Computed values

1. tetragonal Ni$_{15}$PtCo$_{4}$ (P4/mmm): MACE-MPA-0 (machine-learned potential) elastic tensor component C$_{44}$ 137.4 GPa, ν$_{VRH}$ 0.296
2. matlockite-type BaHCl: vdW-DF2 elastic tensor component C$_{44}$ 17.95 GPa, ν$_{VRH}$ 0.277, speed of sound (longitudinal, polycrystalline) 3.873 km s⁻¹, polycrystalline transverse sound velocity 2.152 km s⁻¹, Debye temperature (elastic) 245.2 K
3. HfFe4Ni (F-43m): r2SCAN meta-GGA elastic tensor component C$_{44}$ 93.15 GPa, highest spin moment of any atom 2.536 μ_B, E$_{mix}$ (ref. HfFe$_{5}$ and HfNi$_{5}$, both F-43m) 121.0 meV atom⁻¹, ν$_{VRH}$ 0.287, speed of sound (longitudinal, polycrystalline) 5.256 km s⁻¹, polycrystalline transverse sound velocity 2.872 km s⁻¹
4. Au2In2SnBi (R3m): PET-OMat-S (machine-learned potential) elastic tensor component C$_{44}$ 8.30 GPa, ν$_{VRH}$ 0.429, speed of sound (longitudinal, polycrystalline) 2.643 km s⁻¹, polycrystalline transverse sound velocity 0.931 km s⁻¹, Debye temperature (elastic) 105.6 K